Simulation summary

| Crystal | Method | Ideal work of separation [J/m²] | Shortest interatomic distance across the interface [angstrom] | Interface dipole Δ [eV] |
|---|---|---|---|---|
| tetragonal ZrO2 (100)/hexagonal AlN (11-20) interface | r2SCAN+rVV10 | 2.07 | 1.79 | -1.70 |
| cubic ZnS (100)/cubic BaSe (100) interface | r2SCAN+rVV10 | 0.72 | 2.42 | 1.58 |
| rhombohedral Ba3As2O8 (0001)/rhombohedral YOF (0001) interface | r2SCAN+rVV10 | 0.28 | 2.75 | -0.09 |
| InSe (0001) (P-6m2)/rhombohedral RbTmS2 (0001) interface | r2SCAN+rVV10 | 0.24 | 3.72 | 2.43 |